First-principles data

Task: estimate the DFT (r2SCAN) result for an indium–nitrogen defect pair (In_Sn–N_O) in alpha-SnO (charge state 0, Cs symmetry).
Answer: mean separation of the defect's nitrogen atom from 3 neighbouring tin atoms 2.156 Å and total spin magnetic moment 0 μ_B